formula, space group, case, functional, remark, result
Cl2SSnZn, "Cmcm, orthorhombic", -, MS-B86bl, -, effective mass of electrons 0.67 mₑ
ordered Sn0.875Si0.125, "P-4m2, tetragonal", -, GFN1-xTB (tight binding), -, volume per atom 32.5 Å³/atom
BaGaSb3Sn, "P21/m, monoclinic", -, PBEsol, -, bulk modulus B0 28 GPa
MoN4Nb3, "Amm2, orthorhombic", "point defect C_N (next to 1 Mo and 5 Nb), 25% C substitution", PBEsol, -, electronic density of states near the Fermi level (within about 0.4 eV) 0.173 states/eV per atom
Cu2LaP2, "I4/mmm, tetragonal", "(1 0 0) slab, 3.9 Å thick layer", PBEsol, doubtful, E_vac − EF 3.66 eV
Ag4CuIrNi6, "Imm2, orthorhombic", -, PBEsol, -, electronic density of states near the Fermi level (within about 0.4 eV) 1.297 states/eV per atom; spin polarization around the Fermi energy -25.45 %; highest spin moment of any atom 0.441 μ_B; mixing energy relative to IrNi6Cu5 and IrNi6Ag5 in the Immm structure 26.66 meV atom⁻¹
ordered In2.5Ga0.5S4, "I-4, tetragonal", "point defect V_S^0 (next to 4 In), supercell of 28 atoms", MVS, -, electronic density of states near the Fermi level (within about 0.4 eV) 0.177 states/eV per atom
Al2NTi6, "Fm-3m, cubic", "point defect V_Al^0, relative to the pure elements, supercell of 36 atoms", HSE06, doubtful: it includes the strain energy of another functional's geometry, E_f 4.17 eV
AlCMo2, "R3m, rhombohedral", "point defect B_C, 25% B substitution", PBEsol, -, electronic density of states near the Fermi level (within about 0.4 eV) 0.548 states/eV per atom
Ga3Al3Sb2PAs3, Cm, "(010) surface, 12.3 Å film", PET-OMat-S (machine-learned potential), -, surface energy γ 0.53 J m-2
VCr, Fd-3m, "(111) surface, 16.6 Å film", r2SCAN+rVV10, -, surface energy γ 3.77 J m-2
A15 AuV3, "Pm-3n, cubic", "point defect Bi_V, substituted fraction x = 1/24", r2SCAN+D3(BJ), -, electronic density of states near the Fermi level (within about 0.4 eV) 1.211 states/eV per atom